Calculated properties

HSE06 hybrid DFT run on Cs2Sn2Br4ClI (space group Amm2) finished: density = 3.984 g/cm³, mean distance to the nearest neighbour = 3.026 Å, lattice constant a = 5.910 Å, lattice constant b = 11.79 Å, lattice constant c = 11.79 Å, mean distance from Cl to its nearest neighbour = 2.793 Å
HSE06 hybrid DFT run on Li3Au3H4F2 (space group Cm) finished: calculated smallest direct gap = 1.752 eV